crystal & symmetry & case & functional & E_f [eV] \\
\hline
ZnWF₆ & R-3, rhombohedral & neutral missing Zn atom, 32-atom cell, μi = μi(pure element) & r2SCAN+SOC & -1.10 \\